Calculated properties

## CoSb6Se2 [P-62m, hexagonal]
PET-OMat-S (machine-learned potential) results
lowest optical phonon at the zone centre (negative if imaginary): -89.52 cm⁻¹

## CuAgBrI [R3m]
MACE-MPA-0 (machine-learned potential) results
lowest optical phonon at the zone centre (negative if imaginary): 28.76 cm⁻¹

## In5PAs2Sb2 [Imm2]
SevenNet-l3i5 (machine-learned potential) results
lowest optical phonon at the zone centre (negative if imaginary): 31.67 cm⁻¹

## Ta6VSiC4 [P-6m2]
PET-OMat-S (machine-learned potential) results
lowest optical phonon at the zone centre (negative if imaginary): 39.95 cm⁻¹